We ran r2SCAN meta-GGA on Ga4Pd3Sr2Si [P-4m2] and found that its E_form is -0.64 eV atom⁻¹.
When Ta3NbOs2 [Cmmm] is calculated with r2SCAN meta-GGA, the E_form is -0.38 eV atom⁻¹.
When OsCa3N3 [P63/m] is calculated with r2SCAN meta-GGA, the E_form is -0.81 eV atom⁻¹.
When Cu2RbCs2F7 [I4/mmm] is calculated with r²SCAN+U, the E_form is -2.47 eV atom⁻¹.
When AcCsSe2 [R-3m] is calculated with r²SCAN+rVV10, the E_form is -2.10 eV atom⁻¹.
We ran r2SCAN meta-GGA on CoCr4Te8 [P-3m1] and found that its E_form is -0.35 eV atom⁻¹.
We ran r²SCAN+U on NiCd2Tl3F9 [P-3m1] and found that its E_form is -2.24 eV atom⁻¹.
We ran r2SCAN meta-GGA on NbTi [P21/m] and found that its E_form is 0.04 eV atom⁻¹.
When In2BaGe2 [Pnma] is calculated with r2SCAN meta-GGA, the E_form is -0.44 eV atom⁻¹.
We ran r²SCAN+rVV10 on C16H14Br2N2O2 [P21/c] and found that its E_form is -0.15 eV atom⁻¹.
When Fe2Ho2O7 [Fd-3m] is calculated with r²SCAN+U, the E_form is -2.61 eV atom⁻¹.
We ran r2SCAN meta-GGA on YTa3C4 [Cmmm] and found that its E_form is -0.64 eV atom⁻¹.
When AgIF6 [Fm-3m] is calculated with r2SCAN meta-GGA, the E_form is -1.47 eV atom⁻¹.
We ran r²SCAN+rVV10 on C8H6N4 [P-1] and found that its E_form is 0.13 eV atom⁻¹.
We ran r²SCAN+U on CuLi2F4 [P4122] and found that its E_form is -2.62 eV atom⁻¹.
We ran r²SCAN+rVV10 on ThIn2HgI6 [R3] and found that its E_form is -0.82 eV atom⁻¹.
When Au3FrSe2 [P-3m1] is calculated with r²SCAN+rVV10, the E_form is -0.46 eV atom⁻¹.
We ran r2SCAN meta-GGA on LuTc2 [P63/mmc] and found that its E_form is -0.28 eV atom⁻¹.
We ran r2SCAN meta-GGA on SnZn [P63/mmc] and found that its E_form is 0.11 eV atom⁻¹.
We ran r2SCAN meta-GGA on VCe2O2Se2 [C2/m] and found that its E_form is -2.68 eV atom⁻¹.
We ran r2SCAN meta-GGA on Ni6Ca2As5 [I4/mmm] and found that its E_form is -0.60 eV atom⁻¹.
We ran r²SCAN+rVV10 on Cs3Na3Bi2 [P3m1] and found that its E_form is -0.48 eV atom⁻¹.
When Pd3SrAs [P4/nmm] is calculated with r2SCAN meta-GGA, the E_form is -0.76 eV atom⁻¹.
We ran r2SCAN meta-GGA on AuZrHfN [Cmcm] and found that its E_form is -1.31 eV atom⁻¹.